We ran LDA on K3AsP2 (space group C2/c) (-0.8% uniaxial strain along [100]) and found that its E(ε) − E(0) is -0.054 meV per atom and its σ (uniaxial, tension positive) is 0.163 GPa.
We ran PET-OMAD-S (machine-learned potential) on CaLiGa3 (space group I-4m2) (-4.5% uniaxial strain along [100], other dimensions held) and found that its E(ε) − E(0) is 9.898 meV per atom and its σ (uniaxial, tension positive) is -3.717 GPa.
When TeAsI (space group P21/m) (+2.4% biaxial strain in the (100) plane, other dimensions held) is calculated with PET-OMat-S+D3(BJ) (machine-learned potential), the E(ε) − E(0) is 6.907 meV per atom and the average in-plane normal stress (+ tensile, − compressive) is 1.337 GPa.
We ran MACE-MPA-0 (machine-learned potential) on CoPdO2 delafossite (+3.6% shear strain between [1-100] and [0001]) and found that its E(ε) − E(0) is 0.784 meV per atom and its shear component of the stress tensor is 0.644 GPa.
When a two-dimensional structure of SnZrSSe3 (+2% uniaxial strain in its plane, at right angles to a shortest lattice vector) is calculated with PBEsol, the E(ε) − E(0) is 2.420 meV per atom and the σ2D (uniaxial, tensile positive) is 0.954 N/m.
We ran PET-OMat-S (machine-learned potential) on InGaSb2 (indium gallium antimonide) (space group P4/mmm) (+3% uniaxial strain along [110], other dimensions held) and found that its E(ε) − E(0) is 6.985 meV per atom and its σ (uniaxial, tension positive) is 2.603 GPa.
We ran PET-OMat-S (machine-learned potential) on CrCo2PdN (chromium cobalt palladium nitride) (space group P4/mmm) (+1.6% uniaxial strain along [001]) and found that its E(ε) − E(0) is 2.019 meV per atom and its σ (uniaxial, tension positive) is 3.491 GPa.
When IrMn (space group P4/mmm) (+1.2% shear strain between [110] and [001]) is calculated with HSE06 (remark: doubtful), the E(ε) − E(0) is 0.748 meV per atom and the shear component of the stress tensor is 1.371 GPa.
We ran mBEEF on intermetallic V3Pd2Pt (space group P4/mmm) (+1.6% uniaxial strain along [110]) (remark: doubtful: the reference from which the result counts may be unsound) and found that its E(ε) − E(0) is -1.313 meV per atom and its σ (uniaxial, tension positive) is 2.319 GPa.
We ran PBEsol on Rb2GeClBr5 (space group I4mm) (+2.4% biaxial strain in the (001) plane) and found that its E(ε) − E(0) is 1.714 meV per atom and its average in-plane normal stress (+ tensile, − compressive) is 0.367 GPa.
When InBP2 (space group P3m1) (+1.5% biaxial strain in the (0001) plane) is calculated with PET-OMat-S (machine-learned potential), the E(ε) − E(0) is 2.769 meV per atom and the average in-plane normal stress (+ tensile, − compressive) is 1.639 GPa.
When In3AlAs2Sb2 (space group P-4m2) (+3.6% uniaxial strain along [100], other dimensions held) is calculated with r2SCAN, the E(ε) − E(0) is 11.00 meV per atom and the σ (uniaxial, tension positive) is 3.086 GPa.
We ran r2SCAN on In2Ba3As2P2 (space group Cm) (+1.5% biaxial strain in the (001) plane, other dimensions held) and found that its E(ε) − E(0) is 3.162 meV per atom and its average in-plane normal stress (+ tensile, − compressive) is 1.152 GPa.
When La2FeRhGe4 (lanthanum iron rhodium germanide) (space group Amm2) (+0.75% biaxial strain in the (010) plane) is calculated with r2SCAN, the E(ε) − E(0) is 1.079 meV per atom and the average in-plane normal stress (+ tensile, − compressive) is 1.307 GPa.
When intermetallic Pt2Pd3Cu (space group P4/mmm) (+1.6% uniaxial strain along [100]) is calculated with PET-OMat-S (machine-learned potential), the E(ε) − E(0) is 1.650 meV per atom and the σ (uniaxial, tension positive) is 2.135 GPa.
When Fr3KBr4 (space group Cmmm) (-3% uniaxial strain along [010]) is calculated with PET-MAD-S 1.6 (machine-learned potential) (remark: doubtful: it relaxed to a cell whose proportions differ from the given one's by over 8%), the E(ε) − E(0) is 3.451 meV per atom and the σ (uniaxial, tension positive) is -0.826 GPa.
When Sn4GeTe5 (space group I4/mmm) (+1.5% uniaxial strain along [001]) is calculated with r2SCAN, the E(ε) − E(0) is 2.463 meV per atom and the σ (uniaxial, tension positive) is 1.690 GPa.
When Si5Ge6C (space group P3m1) (+0.75% uniaxial strain along [0001]) is calculated with SOGGA, the E(ε) − E(0) is 0.610 meV per atom and the σ (uniaxial, tension positive) is 1.323 GPa.
We ran PBEsol on intermetallic WNi5Al4 (space group P4/mmm) (-1.5% biaxial strain in the (001) plane) (remark: doubtful) and found that its E(ε) − E(0) is 3.624 meV per atom.
We ran r2SCAN on C13H11Br2N2Sb (space group Cm) (+2% biaxial strain in the (001) plane, other dimensions held) and found that its E(ε) − E(0) is 0.581 meV per atom and its average in-plane normal stress (+ tensile, − compressive) is 0.311 GPa.
We ran PBEsol on Hf3ZrO8 (hafnium zirconium oxide) (space group P-4m2) (-1% biaxial strain in the (110) plane) and found that its E(ε) − E(0) is 3.435 meV per atom and its average in-plane normal stress (+ tensile, − compressive) is -4.749 GPa.
We ran r2SCAN on Ag5F4I (space group I4/m) (+2.25% biaxial strain in the (001) plane, other dimensions held) and found that its E(ε) − E(0) is 6.967 meV per atom and its average in-plane normal stress (+ tensile, − compressive) is 3.116 GPa.
When Sr2LuBiO6 (strontium lutetium bismuth oxide) (space group C2/m) (+1.6% biaxial strain in the (010) plane, other dimensions held) is calculated with r2SCAN, the E(ε) − E(0) is 6.750 meV per atom and the average in-plane normal stress (+ tensile, − compressive) is 4.949 GPa.
We ran optB88-vdW on Cd3ZnS2Te2 (space group R3m) (+1% biaxial strain in the (0001) plane, other dimensions held) and found that its E(ε) − E(0) is 2.002 meV per atom and its average in-plane normal stress (+ tensile, − compressive) is 1.013 GPa.
We ran HSE06 on intermetallic Pt9AuSn2 (space group P4/mmm) (+1% biaxial strain in the (001) plane) (remark: doubtful) and found that its E(ε) − E(0) is 1.365 meV per atom.
We ran PBEsol on Cu4ZnHgGe2S2Se6 (space group Cm) (-1.5% biaxial strain in the (001) plane) and found that its E(ε) − E(0) is 3.538 meV per atom and its average in-plane normal stress (+ tensile, − compressive) is -1.718 GPa.
When AuCoO2 (gold cobalt oxide) (space group P63/mmc) (-0.75% uniaxial strain along [0001]) is calculated with r2SCAN, the E(ε) − E(0) is 0.728 meV per atom and the σ (uniaxial, tension positive) is -2.838 GPa.
We ran PET-OMat-S (machine-learned potential) on MgCuZn2Se4 (magnesium copper zinc selenide) (space group I-42m) (+2% uniaxial strain along [100], other dimensions held) and found that its E(ε) − E(0) is 1.909 meV per atom and its σ (uniaxial, tension positive) is 1.275 GPa.
We ran r2SCAN on ZnAg2SiSe2Te2 (space group C2) (+2% uniaxial strain along [100], other dimensions held) and found that its E(ε) − E(0) is 2.316 meV per atom and its σ (uniaxial, tension positive) is 1.429 GPa.
We ran r2SCAN on intermetallic La3YIn4 (space group P4/mmm) (+4.5% uniaxial strain along [100]) (remark: doubtful: the k-mesh, or the interpolation on it, may be too coarse) and found that its E(ε) − E(0) is 3.480 meV per atom and its σ (uniaxial, tension positive) is 0.466 GPa.
We ran MACE-MPA-0 (machine-learned potential) on FePd5Sb (iron palladium antimonide) (space group P4/mmm) (-2.25% uniaxial strain along [110]) and found that its E(ε) − E(0) is 3.873 meV per atom and its σ (uniaxial, tension positive) is -3.449 GPa.
When TiSiC2 (space group P63mc) (+1.2% shear strain between [0001] and [11-20]) is calculated with LDA, the E(ε) − E(0) is 0.314 meV per atom and the shear component of the stress tensor is 0.677 GPa.